Computed values

monoclinic (P21/c) HfO2 with Gd on 12.5% of the cation sites and F on 6.25% of the anion sites, stress-free, one quasi-random Hf28Gd4O60F4 cell by r²SCAN+rVV10 -> effective coordination number of F 2.8, mean bond length of F 2.209 Å